Relaxed structures from a DFT study of Ag on Si's site at the 30° Shockley partial in Si (Fd-3m)

They can include metastable forms and reference structures, such as a clean host or a free molecule. Learned potentials proposed many of the starting structures, and made any amorphous part.

The defect in the dipole's cell (AgSi575, charge -1), relaxed in r2SCAN:
576
Lattice="20.5541 -18.8822 0.9265 19.5229 18.8822 -0.7957 0 0 15.3992" pbc="T T T"
Si 11.992 9.02 -0.31
Si 27.564 9.833 -0.271
Si 25.382 6.676 -0.172
Si 25.36 9.025 -0.185
Si 14.234 9.798 -0.198
Si 14.258 12.163 -0.181
Si 16.555 3.528 -0.08
Si 23.232 3.53 -0.062
Si 16.502 5.884 -0.148
Si 23.175 5.883 -0.12
Si 18.727 6.664 -0.12
Si 18.707 9.021 -0.139
Si 20.93 9.806 -0.135
Si 20.938 12.163 -0.111
Si 16.496 12.95 -0.123
Si 23.157 12.951 -0.137
Si 16.553 15.311 -0.059
Si 23.192 15.307 -0.074
Si 21.025 2.739 -0.038
Si 18.794 16.105 -0.029
Si 12.385 -0.411 0.141
Si 18.931 -0.399 0.087
Si 14.558 0.387 0.072
Si 21.139 0.386 0.071
Si 12.426 -2.778 0.264
Si 25.762 -2.753 0.273
Si 28.085 -6.673 0.417
Si 10.288 -6.032 0.429
Si 10.286 -3.725 0.432
Si 8.046 -6.719 0.549
Si 30.325 -5.866 0.532
Si 30.328 -3.487 0.486
Si 5.876 -2.769 0.663
Si 32.591 -2.728 0.82
Si 5.953 -0.389 0.839
Si 3.788 0.41 0.927
Si 39.521 -0.406 1.037
Si 37.318 0.393 1.069
Si 32.783 -0.376 1.221
Si 4.059 2.764 1.153
Si 6.328 3.529 1.239
Si 6.373 5.892 1.318
Si 33.096 3.597 1.405
Si 33.121 5.939 1.459
Si 8.623 6.642 1.522
Si 30.882 2.879 1.631
Si 28.685 6.747 1.616
Si 28.678 9.079 1.635
Si 10.877 9.826 1.592
Si 9.188 -0.622 1.713
Si 10.951 2.692 1.682
Si 13.137 5.874 1.686
Si 26.497 5.907 1.748
Si 15.359 9.02 1.738
Si 24.252 9.804 1.749
Si 13.177 3.512 1.766
Si 26.539 3.552 1.806
Si 19.845 5.878 1.815
Si 15.37 6.66 1.763
Si 22.061 6.664 1.805
Si 22.037 9.017 1.787
Si 17.589 9.806 1.782
Si 17.605 12.166 1.804
Si 24.252 12.153 1.771
Si 19.835 12.952 1.822
Si 17.686 2.74 1.869
Si 24.345 2.746 1.871
Si 19.902 3.523 1.877
Si 19.885 15.31 1.888
Si 22.11 16.108 1.873
Si 15.608 -0.401 2.045
Si 22.263 -0.402 2.007
Si 28.808 -0.385 2.01
Si 11.25 0.366 2.038
Si 17.816 0.388 2.011
Si 24.458 0.391 1.988
Si 17.939 -16.122 2.067
Si 20.17 -15.325 2.06
Si 20.227 -12.968 2.138
Si 20.182 -3.539 2.121
Si 15.732 -2.755 2.13
Si 22.399 -2.756 2.133
Si 15.809 -12.164 2.188
Si 22.459 -12.183 2.161
Si 15.816 -9.814 2.22
Si 22.481 -9.823 2.195
Si 18.032 -9.03 2.187
Si 24.714 -9.045 2.247
Si 18.015 -6.677 2.179
Si 24.707 -6.683 2.231
Si 13.572 -5.904 2.238
Si 20.232 -5.893 2.174
Si 13.532 -3.552 2.191
Si 26.903 -3.533 2.241
Si 11.385 -9.062 2.34
Si 26.939 -5.897 2.314
Si 9.17 -2.881 2.323
Si 29.127 -2.714 2.331
Si 30.873 0.617 2.253
Si 29.199 -9.859 2.41
Si 11.376 -6.724 2.365
Si 31.453 -6.678 2.482
Si 6.939 -5.948 2.493
Si 6.959 -3.611 2.539
Si 33.7 -5.913 2.658
Si 33.743 -3.546 2.724
Si 7.256 0.367 2.689
Si 36.01 -2.777 2.802
Si 2.711 -0.404 2.839
Si 0.518 0.398 2.879
Si 36.278 -0.419 3.002
Si 34.111 0.382 3.063
Si 7.475 2.706 3.148
Si 34.186 2.762 3.279
Si 32.023 6.716 3.408
Si 9.747 3.43 3.537
Si 29.788 3.722 3.532
Si 9.752 5.821 3.481
Si 29.78 6.034 3.537
Si 11.994 9.02 3.543
Si 11.989 6.641 3.585
Si 14.233 9.805 3.65
Si 27.573 9.834 3.582
Si 14.322 2.733 3.733
Si 27.651 2.774 3.73
Si 16.498 5.876 3.704
Si 23.18 5.885 3.731
Si 18.723 6.662 3.731
Si 25.387 6.683 3.679
Si 18.706 9.02 3.71
Si 25.364 9.033 3.665
Si 20.93 9.807 3.714
Si 14.255 12.174 3.668
Si 20.943 12.165 3.737
Si 16.496 12.95 3.733
Si 23.164 12.955 3.71
Si 21.028 2.741 3.815
Si 16.549 3.519 3.774
Si 23.234 3.53 3.792
Si 16.549 15.31 3.801
Si 23.212 15.313 3.771
Si 18.789 16.104 3.826
Si 18.96 -0.397 3.936
Si 21.161 0.388 3.928
Si 27.702 0.405 3.907
Si 21.264 -16.116 3.977
Si 16.871 -15.318 4.023
Si 23.508 -15.322 4.01
Si 19.063 -2.751 4.036
Si 12.233 -0.428 4.048
Si 25.53 -0.398 3.952
Si 14.449 0.384 3.954
Si 16.908 -12.961 4.095
Si 23.569 -12.963 4.089
Si 19.129 -12.175 4.074
Si 19.142 -9.818 4.108
Si 21.366 -9.035 4.117
Si 21.351 -6.678 4.107
Si 16.904 -5.893 4.105
Si 23.577 -5.899 4.141
Si 16.854 -3.54 4.056
Si 23.53 -3.542 4.081
Si 12.419 -2.774 4.122
Si 25.75 -2.747 4.129
Si 25.813 -12.189 4.16
Si 12.505 -9.834 4.234
Si 25.841 -9.822 4.186
Si 14.711 -9.03 4.156
Si 14.693 -6.68 4.152
Si 28.083 -9.043 4.306
Si 28.093 -6.663 4.264
Si 10.244 -5.91 4.287
Si 10.227 -3.55 4.295
Si 30.346 -3.455 4.311
Si 8.04 -6.707 4.403
Si 30.333 -5.845 4.364
Si 5.915 -2.785 4.505
Si 32.634 -2.737 4.647
Si 6.127 -0.425 4.625
Si 3.918 0.394 4.728
Si 30.94 0.619 4.717
Si 39.503 -0.409 4.927
Si 32.998 -0.4 4.973
Si 37.317 0.395 4.975
Si 4.075 2.757 4.993
Si 6.34 3.519 5.072
Si 33.133 3.615 5.232
Si 6.381 5.887 5.159
Si 33.135 5.953 5.309
Si 30.931 2.877 5.362
Si 8.628 6.643 5.366
Si 10.875 9.839 5.437
Si 10.923 2.679 5.546
Si 13.128 5.863 5.54
Si 28.69 6.744 5.494
Si 28.681 9.077 5.495
Si 13.161 3.497 5.621
Si 26.498 5.907 5.599
Si 15.363 6.653 5.611
Si 15.357 9.014 5.583
Si 22.035 9.018 5.637
Si 17.59 9.801 5.631
Si 24.249 9.805 5.599
Si 24.246 12.153 5.625
Si 29.01 -0.343 5.749
Si 17.689 2.742 5.718
Si 24.351 2.747 5.725
Si 19.904 3.526 5.727
Si 26.546 3.554 5.655
Si 19.846 5.88 5.664
Si 22.061 6.665 5.654
Si 17.61 12.16 5.653
Si 19.839 12.951 5.67
Si 19.893 15.309 5.733
Si 22.121 16.109 5.715
Si 17.838 0.39 5.843
Si 17.95 -16.117 5.932
Si 20.177 -15.318 5.92
Si 15.64 -0.401 5.856
Si 22.266 -0.399 5.882
Si 24.465 0.393 5.876
Si 20.231 -12.96 5.993
Si 15.822 -12.154 6.036
Si 22.461 -12.173 6.015
Si 22.486 -9.813 6.046
Si 18.038 -9.025 6.039
Si 18.017 -6.672 6.033
Si 20.235 -5.89 6.027
Si 13.538 -3.555 6.04
Si 20.185 -3.535 5.975
Si 15.737 -2.755 5.973
Si 22.402 -2.753 5.989
Si 11.093 0.348 5.987
Si 15.822 -9.805 6.071
Si 24.72 -9.033 6.099
Si 24.72 -6.668 6.08
Si 13.577 -5.907 6.081
Si 26.929 -3.507 6.085
Si 11.386 -9.063 6.164
Si 11.379 -6.727 6.166
Si 26.955 -5.877 6.16
Si 29.165 -2.684 6.163
Si 29.201 -9.856 6.257
Si 31.447 -6.66 6.33
Si 6.929 -5.943 6.349
Si 9.143 -2.87 6.301
Si 6.939 -3.61 6.418
Si 33.696 -5.907 6.512
Si 33.739 -3.54 6.586
Si 2.779 -0.403 6.641
Si 7.088 0.395 6.643
Si 36.002 -2.77 6.66
Si 0.588 0.399 6.698
Si 36.197 -0.405 6.885
Si 9.141 -0.618 6.957
Si 34.009 0.422 6.953
Si 7.444 2.724 7.017
Si 34.163 2.786 7.14
Si 9.744 5.826 7.334
Si 32.029 6.723 7.259
Si 9.73 3.439 7.392
Si 29.85 3.588 7.355
Si 29.821 5.939 7.369
Si 11.983 6.645 7.434
Si 11.991 9.025 7.389
Si 27.56 9.844 7.423
Si 25.383 6.679 7.528
Si 25.36 9.027 7.513
Si 14.234 9.798 7.494
Si 14.26 12.162 7.51
Si 14.334 2.733 7.58
Si 27.672 2.781 7.572
Si 16.554 3.529 7.622
Si 23.235 3.528 7.643
Si 16.501 5.885 7.553
Si 23.176 5.883 7.581
Si 18.726 6.666 7.582
Si 18.706 9.022 7.562
Si 20.929 9.807 7.566
Si 20.936 12.164 7.591
Si 16.5 12.947 7.577
Si 23.155 12.953 7.564
Si 16.559 15.307 7.646
Si 23.19 15.309 7.628
Si 27.899 0.438 7.709
Si 21.028 2.74 7.665
Si 18.8 16.105 7.672
Si 21.28 -16.115 7.827
Si 12.382 -0.411 7.842
Si 18.938 -0.397 7.799
Si 25.68 -0.383 7.774
Si 14.555 0.387 7.774
Si 21.149 0.387 7.793
Si 16.862 -15.316 7.879
Si 23.521 -15.323 7.854
Si 16.908 -12.958 7.949
Si 23.576 -12.963 7.934
Si 19.129 -12.172 7.927
Si 16.849 -3.535 7.908
Si 23.552 -3.529 7.93
Si 19.059 -2.75 7.889
Si 25.82 -12.193 8.005
Si 19.147 -9.814 7.96
Si 25.845 -9.823 8.034
Si 14.708 -9.029 8.007
Si 21.371 -9.029 7.968
Si 14.686 -6.68 8.004
Si 21.362 -6.671 7.957
Si 16.897 -5.889 7.957
Si 23.59 -5.888 7.99
Si 12.425 -2.778 7.964
Si 25.781 -2.738 7.978
Si 12.494 -9.813 8.085
Si 28.094 -6.659 8.114
Si 10.287 -6.031 8.129
Si 10.285 -3.723 8.131
Si 28.084 -9.041 8.155
Si 8.043 -6.711 8.245
Si 30.328 -5.833 8.218
Si 30.338 -3.439 8.169
Si 5.874 -2.767 8.366
Si 32.617 -2.727 8.507
Si 5.948 -0.388 8.542
Si 3.782 0.411 8.63
Si 39.562 -0.409 8.744
Si 37.377 0.395 8.785
Si 32.913 -0.386 8.865
Si 4.057 2.765 8.855
Si 6.327 3.529 8.939
Si 6.372 5.893 9.018
Si 33.121 3.619 9.108
Si 33.138 5.955 9.164
Si 8.623 6.644 9.22
Si 30.909 2.918 9.309
Si 28.69 6.751 9.29
Si 28.68 9.08 9.316
Si 10.873 9.838 9.287
Si 9.184 -0.622 9.412
Si 10.95 2.692 9.381
Si 13.136 5.876 9.385
Si 26.506 5.906 9.438
Si 15.356 9.025 9.437
Si 24.252 9.804 9.448
Si 13.175 3.513 9.465
Si 26.557 3.553 9.504
Si 19.845 5.88 9.515
Si 15.367 6.664 9.462
Si 22.062 6.665 9.505
Si 22.038 9.018 9.487
Si 17.588 9.807 9.483
Si 17.603 12.167 9.508
Si 24.252 12.153 9.47
Si 19.833 12.953 9.524
Si 17.686 2.742 9.57
Si 24.366 2.746 9.567
Si 19.903 3.525 9.577
Si 19.883 15.311 9.592
Si 22.108 16.108 9.577
Si 15.605 -0.401 9.746
Si 22.324 -0.393 9.712
Si 28.958 -0.334 9.718
Si 11.246 0.367 9.737
Si 17.812 0.39 9.714
Si 24.547 0.395 9.7
Si 17.951 -16.118 9.782
Si 20.178 -15.32 9.767
Si 20.234 -12.963 9.842
Si 20.194 -3.53 9.821
Si 15.731 -2.754 9.831
Si 22.415 -2.748 9.835
Si 31.056 0.663 9.819
Si 15.823 -12.151 9.89
Si 22.464 -12.177 9.863
Si 15.824 -9.803 9.921
Si 22.487 -9.816 9.896
Si 18.04 -9.022 9.887
Si 24.721 -9.036 9.948
Si 18.022 -6.669 9.879
Si 24.72 -6.671 9.93
Si 13.572 -5.903 9.938
Si 20.241 -5.886 9.874
Si 13.531 -3.551 9.89
Si 26.938 -3.512 9.941
Si 11.386 -9.059 10.039
Si 26.954 -5.881 10.014
Si 9.169 -2.881 10.023
Si 29.167 -2.681 10.043
Si 29.199 -9.856 10.108
Si 11.376 -6.723 10.064
Si 31.445 -6.66 10.18
Si 6.939 -5.949 10.194
Si 6.959 -3.612 10.24
Si 33.701 -5.923 10.348
Si 33.75 -3.567 10.413
Si 7.253 0.367 10.391
Si 36.012 -2.777 10.501
Si 2.712 -0.405 10.55
Si 0.519 0.396 10.598
Si 36.31 -0.424 10.699
Si 34.138 0.351 10.759
Si 7.474 2.706 10.848
Si 34.158 2.735 10.993
Si 32.022 6.721 11.108
Si 9.746 3.431 11.236
Si 29.793 3.754 11.222
Si 9.751 5.821 11.18
Si 29.775 6.053 11.213
Si 11.991 9.025 11.239
Si 11.987 6.645 11.282
Si 27.579 9.82 11.278
Si 14.321 2.734 11.432
Si 27.671 2.788 11.427
Si 16.496 5.88 11.403
Si 23.186 5.883 11.427
Si 18.722 6.663 11.431
Si 25.395 6.68 11.373
Si 18.706 9.021 11.41
Si 25.367 9.029 11.362
Si 14.23 9.809 11.351
Si 20.929 9.807 11.414
Si 14.247 12.178 11.372
Si 20.943 12.165 11.438
Si 16.49 12.951 11.436
Si 23.165 12.953 11.411
Si 21.036 2.742 11.51
Si 16.548 3.523 11.472
Si 23.244 3.529 11.486
Si 16.539 15.311 11.506
Si 23.213 15.311 11.472
Si 18.78 16.104 11.53
Si 18.971 -0.396 11.628
Si 21.177 0.389 11.615
Si 21.265 -16.118 11.684
Si 16.846 -15.328 11.729
Si 23.508 -15.324 11.713
Si 19.066 -2.749 11.734
Si 12.23 -0.429 11.746
Si 25.662 -0.382 11.669
Si 14.445 0.385 11.652
Si 27.88 0.438 11.677
Si 16.904 -12.968 11.799
Si 23.568 -12.965 11.791
Si 19.125 -12.177 11.776
Si 19.142 -9.818 11.809
Si 21.368 -9.032 11.817
Si 21.359 -6.673 11.806
Si 16.906 -5.89 11.804
Si 23.587 -5.891 11.84
Si 16.857 -3.538 11.755
Si 23.552 -3.53 11.78
Si 12.418 -2.774 11.821
Si 25.782 -2.741 11.833
Si 25.811 -12.192 11.86
Si 12.508 -9.832 11.933
Si 25.839 -9.826 11.886
Si 14.712 -9.025 11.855
Si 14.696 -6.677 11.851
Si 28.079 -9.049 12.006
Si 28.089 -6.673 11.966
Si 10.245 -5.911 11.986
Si 10.226 -3.551 11.995
Si 30.342 -3.465 12.038
Si 8.043 -6.718 12.101
Si 30.32 -5.85 12.073
Si 5.916 -2.788 12.207
Si 32.64 -2.801 12.34
Si 6.129 -0.427 12.33
Ag 30.766 0.566 12.289
Si 3.92 0.392 12.435
Si 32.914 -0.491 12.564
Si 39.482 -0.41 12.643
Si 37.286 0.388 12.695
Si 4.077 2.755 12.694
Si 6.341 3.518 12.773
Si 33.046 3.579 12.929
Si 6.38 5.885 12.859
Si 33.118 5.923 13.005
Si 30.819 2.884 13.079
Si 8.627 6.64 13.067
Si 10.873 9.832 13.139
Si 10.923 2.679 13.245
Si 13.127 5.865 13.238
Si 28.696 6.73 13.195
Si 28.684 9.064 13.197
Si 13.161 3.498 13.319
Si 26.548 3.556 13.35
Si 26.5 5.907 13.298
Si 15.362 6.656 13.311
Si 22.064 6.663 13.35
Si 15.355 9.019 13.285
Si 22.037 9.016 13.335
Si 17.588 9.802 13.332
Si 24.252 9.801 13.298
Si 24.248 12.149 13.324
Si 17.69 2.743 13.414
Si 24.355 2.748 13.422
Si 19.906 3.525 13.422
Si 19.848 5.88 13.361
Si 17.608 12.161 13.353
Si 19.837 12.951 13.37
Si 19.89 15.309 13.433
Si 22.118 16.108 13.415
Si 17.838 0.391 13.532
Si 24.483 0.393 13.55
Si 17.934 -16.124 13.633
Si 20.164 -15.324 13.621
Si 15.64 -0.401 13.55
Si 22.278 -0.4 13.563
Si 20.224 -12.967 13.694
Si 15.804 -12.164 13.733
Si 22.454 -12.18 13.715
Si 22.479 -9.822 13.746
Si 18.032 -9.029 13.738
Si 18.016 -6.675 13.731
Si 20.234 -5.891 13.724
Si 13.538 -3.555 13.739
Si 20.187 -3.536 13.671
Si 15.736 -2.755 13.671
Si 22.405 -2.754 13.682
Si 29.047 -0.385 13.676
Si 11.095 0.348 13.687
Si 15.816 -9.813 13.77
Si 24.712 -9.045 13.798
Si 24.71 -6.684 13.781
Si 13.577 -5.907 13.78
Si 26.925 -3.537 13.79
Si 11.386 -9.066 13.864
Si 11.379 -6.729 13.865
Si 26.941 -5.899 13.861
Si 29.155 -2.726 13.914
Si 29.198 -9.861 13.958
Si 31.439 -6.672 14.032
Si 6.934 -5.953 14.048
Si 9.145 -2.871 14.001
Si 6.943 -3.617 14.118
Si 33.686 -5.916 14.225
Si 33.726 -3.552 14.298
Si 2.773 -0.405 14.346
Si 7.093 0.395 14.343
Si 35.979 -2.77 14.361
Si 0.578 0.395 14.404
Si 36.078 -0.398 14.577
Si 33.831 0.399 14.623
Si 9.144 -0.619 14.657
Si 7.446 2.724 14.717
Si 34.108 2.757 14.822
Si 9.744 5.826 15.034
Si 32.017 6.713 14.954
Si 9.732 3.439 15.093
Si 29.82 3.594 15.076
Si 29.806 5.938 15.099
Si 11.984 6.643 15.134
Si 14.335 2.733 15.278
Si 27.646 2.774 15.281
Si 27.785 0.42 15.44
Si 21.277 -16.118 15.524
Si 25.597 -0.4 15.49
Si 16.82 -15.335 15.571
Si 23.519 -15.326 15.552
Si 16.888 -12.974 15.643
Si 23.573 -12.968 15.633
Si 19.113 -12.184 15.625
Si 16.847 -3.538 15.606
Si 23.537 -3.541 15.628
Si 19.057 -2.752 15.584
Si 25.817 -12.199 15.704
Si 19.137 -9.824 15.658
Si 25.84 -9.831 15.733
Si 14.703 -9.034 15.706
Si 21.362 -9.039 15.667
Si 14.683 -6.684 15.703
Si 21.352 -6.68 15.656
Si 16.895 -5.892 15.655
Si 23.579 -5.9 15.689
Si 12.49 -9.822 15.784
Si 28.079 -9.051 15.856
